Calculated properties

TiSi2 (No. 70), C at a vacancy trap on the Si sublattice, relative to the vacancy-free host, C adjacent to 3 Si and 1 Ti, CH4 as C source and H2 as by-product, pure Si as reservoir for the removed Si / PBEsol on rescaled r2SCAN geometries (remark: not checked against measurements) / energy of solution ΔE_sol (ZPE not included): 4.70 eV / ZPE-corrected solution energy (ZPE from r2SCAN): 4.13 eV